First-principles data

crystal; space group; system; functional; remark; result
ZrAu4; No. 139; -; r2SCAN+D3(BJ)-ATM; doubtful: a reported test of magnetic order or of stability may not show what is said of it; density of states within about 0.4 eV of the Fermi energy 0.468 states/eV per atom
HfNb2Mo; No. 123; Cr-for-Nb substitution (CrNb), 1 in 16; HSE12s; -; density of states within about 0.4 eV of the Fermi energy 0.958 states/eV per atom
WAl12; No. 204; Pb-for-Al substitution (PbAl), 1 in 24; AM05; -; density of states within about 0.4 eV of the Fermi energy 0.320 states/eV per atom
Y2ZnAl; Amm2; Li substituting for Zn, 1 in 6; HSE12s; -; density of states within about 0.4 eV of the Fermi energy 0.789 states/eV per atom
Zr3V3C; No. 227; N-for-C substitution (N_C), 1 in 4; r2SCAN-L; -; density of states within about 0.4 eV of the Fermi energy 1.279 states/eV per atom
1T-titanium diselenide; No. 164; Pb-for-Ti substitution (PbTi), 1 in 9; vdW-DF-C09; -; density of states within about 0.4 eV of the Fermi energy 0.364 states/eV per atom
Hf2PdH2; No. 139; -; DFT-HSE06; -; density of states within about 0.4 eV of the Fermi energy 0.503 states/eV per atom
FeCo2; No. 123; -; SOGGA; -; "density of states within about 0.4 eV of the Fermi energy 1.079 states/eV per atom; spin polarisation near the Fermi level -71.29 %; largest single-site spin moment (m_max) 2.719 μ_B"
copper germanium telluride; No. 1; neutral Te-on-Ge antisite defect (TeGe) (site 3 of 4), 24-atom cell; DFT-HSE06; -; density of states within about 0.4 eV of the Fermi energy 0.295 states/eV per atom
LiFe2P2; Fmmm; -; DFT-r2SCAN; -; density of states within about 0.4 eV of the Fermi energy 0.597 states/eV per atom
TiCu5In2; No. 123; neutral missing Cu atom (VCu) (8-fold site), 32-atom cell; optPBE-vdW; -; density of states within about 0.4 eV of the Fermi energy 0.450 states/eV per atom
Ta6NbMo; Cmmm; neutral Nb-on-Ta antisite (next to 8 Ta), 32-atom cell; DFT-PBEsol; -; density of states within about 0.4 eV of the Fermi energy 1.226 states/eV per atom
La2Ag4ZnGa3; No. 115; neutral missing Ga atom (VGa) (4-fold site), 30-atom cell; DFT-r2SCAN; -; density of states within about 0.4 eV of the Fermi energy 0.620 states/eV per atom
Hf3B2Bi; P63/mmc; neutral N interstitial, 36-atom cell; DFT-PBEsol; -; density of states within about 0.4 eV of the Fermi energy 0.387 states/eV per atom
Ni8CuRhAl10; No. 139; -; DFT-r2SCAN; -; "density of states within about 0.4 eV of the Fermi energy 0.411 states/eV per atom; mixing energy relative to Ni4RhAl5 and Ni4CuAl5 in the P4/mmm structure 2.229 meV per atom"
Ni7PdPt8; No. 69; close pair; DFT-HSE06; doubtful: the run may have ended in a false, metastable or unconverged electronic or spin state; "density of states within about 0.4 eV of the Fermi energy 0.374 states/eV per atom; spin polarisation near the Fermi level -31.66 %; M_tot per cell 23.12 μ_B; largest single-site spin moment (m_max) 1.378 μ_B"